Simulation summary

When Li2Sc2Se3Te (No. 160) is calculated with revPBE, the atomic volume is 30 A^3/atom.

We ran GGA-PBEsol on Br3CsZn (No. 194) and found that its atomic volume is 31 A^3/atom.

When a Sb-for-Se substitution in a sheet of PtS4Se2Sn2 (1/6 substitution) is calculated with GGA-PBEsol, the maximum atom-resolved spin moment is 0.130 μB.

We ran PBE+D3(BJ) on a 2D slab of 6R-tantalum diselenide (thickness 1 layer) and found that its avg. NN distance rNN is 2.600 Å, its vertical height h between the lowest and highest atoms is 3.334 Å and its a is 3.456 Å.